Computed values

Calculations on InHF in C2/m with DFT-HSE06 yield a calculated band gap with spin-orbit coupling of 0.00 eV.